Calculated properties

We ran DFT-HSE06 on W on Hf's site next to interstitial O in monoclinic HfO2 in P21/c (charge -1, spin 1/2, about C1 symmetry, nucleus: Hf with 8 O at 2.06 to 2.44 Å, 3.4 Å from the atom with the most spin) (remark: hardly checked against measurements for such a metal; the isotropic part lacks core polarization) and found that its A_iso(¹⁷⁷Hf) is 25.8 MHz and its ¹⁷⁷Hf dipolar HFC A_dip (A∥ = A_iso + 2A_dip) is 0.63 MHz.